Calculated properties

With r2SCAN+rVV10, we obtain for AlMe2Cl adsorbed on AlN(0001), with three F for every four top Al atoms (molecular adsorption, coverage 1.00 nm⁻²) (remark: not checked against measurements; the slab has an unscreened polarization field; at best metastable, as a reacted form is lower in r2SCAN+rVV10; a bond of the surface opens) an adsorption energy (against half a free [AlMe2Cl]2 molecule) of -2.67 eV.
Calculations on the reaction N-Hf(NH2)(NEtMe)2* + NH3 → N-Hf(NH2)2(NEtMe)* + HNEtMe (co-reactant's ligand exchange; following N-H* + Hf(NEtMe)4 → N-Hf(NEtMe)3* + HNEtMe and then N-Hf(NEtMe)3* + NH3 → N-Hf(NH2)(NEtMe)2* + HNEtMe; the grafted Hf is bonded to one NH and one NH2 of the surface) on β-Si3N4(0001) with 6.0 NH2 and 6.0 NH per nm² (1.50 nm² cell) with transition-state theory on rev-vdW-DF2//r2SCAN+rVV10 (remark: r2SCAN+rVV10 missed its lab check on barriers; the products lie above the transition state) yield a log10 of the rate of crossing the barrier in s⁻¹ (from the gas at 1 Torr, per free site, 100 °C) of -1.2, a log10 of the rate of crossing the barrier in s⁻¹ (from the gas at 1 Torr, per free site, 200 °C) of -0.5, a log10 of the rate of crossing the barrier in s⁻¹ (from the gas at 1 Torr, per free site, 300 °C) of 0.0, a log10 of the rate of crossing the barrier in s⁻¹ (from the gas at 1 Torr, per free site, 400 °C) of 0.3, a log10 of the rate constant of crossing the barrier in s⁻¹ (from the adsorbed state, 100 °C) of 3.1 and a log10 of the rate constant of crossing the barrier in s⁻¹ (from the adsorbed state, 200 °C) of 5.1.